First-principles data

Hf2MnIr (space group No. 123), (110) facet, 9.0 Å thin film by HSE06 -> work function φ 4.18 eV
In10Sn4Bi (space group No. 87), (100) facet, 11.2 Å thin film by r2SCAN+SOC -> work function φ 4.15 eV
Y2ScRh3, (010) film, slab thickness ca. 14 Å, Miller indices {110} referred to the underlying cubic lattice by optB88-vdW -> work function φ 3.68 eV
InAuZrTe3, (010) film, ≈8-Å-thick layer with the outermost In substituted by Ag, indices in the ordered crystal's lattice basis by MS1 -> work function φ 4.18 eV
ordered In0.5Ga0.5Te, Ni substitutional on In (Ni_{In}) in a sheet, 1-in-9 replacement by PBEsol (remark: doubtful) -> work function φ 4.86 eV
Fe6ZrGe4 (space group No. 166), (0001) facet, 19.7 Å thin film by optB86b-vdW (remark: not the ground state) -> work function φ 5.10 eV
VSn (space group No. 139), (001) facet, 7.4 Å thin film by r2SCAN -> work function φ 4.49 eV
LaPd4Sn6 (space group No. 121), (001) facet, 15.0 Å thin film by HISS -> work function φ 4.47 eV
NbSi (space group P213), (001) surface, 10.0 Å film by TM -> work function φ 4.02 eV
Sc3Se2S (space group No. 71), (001) facet, 5.7 Å thin film by r2SCAN+SOC -> work function φ 3.07 eV
Co2AgSn4 (space group No. 166), (10-11) facet, 3.6 Å thin film by r2SCAN+rVV10 -> work function φ 4.37 eV
HfNiSi3 (space group No. 65), (010) facet, 10.1 Å thin film by HISS -> work function φ 5.66 eV
Ag2GaS3 (space group No. 9), (010) facet, 6.0 Å thin film by HSE06 -> work function φ 6.69 eV
Ti3B4 (space group No. 71), (100) facet, 4.5 Å thin film by PBEsol -> work function φ 4.01 eV
Ir4Cu (space group No. 87), (101) facet, 6.4 Å thin film by HSEsol -> work function φ 4.90 eV
Rh2Ge, (100) film, ~11 Å thick by HSE06 -> work function φ 4.56 eV
IrNi5Zn6 (space group No. 65), (010) facet, 12.2 Å thin film by PBEsol -> work function φ 4.82 eV
ordered ZrIn0.5Al0.5 (space group No. 47), (110) facet, 10.0 Å thin film by AM05 -> work function φ 3.82 eV
AgSn2Bi (space group No. 11), (001) facet, 11.1 Å thin film by r2SCAN -> work function φ 4.13 eV
TaNb2Mo5 (space group No. 139), (100) facet, 6.7 Å thin film by HSE12s -> work function φ 4.68 eV
Zr2TaSi2 (space group P4/mbm), (100) surface, 6.8 Å film by TM -> work function φ 3.74 eV
TiMoSn (space group No. 139), (110) facet, 6.7 Å thin film by SCAN+rVV10 -> work function φ 4.54 eV
Cr3N2 (space group No. 167), (0001) facet, 9.4 Å thin film by LDA -> work function φ 5.96 eV
ZrCd (space group P4/nmm), (100) surface, 9.2 Å film by HISS -> work function φ 3.40 eV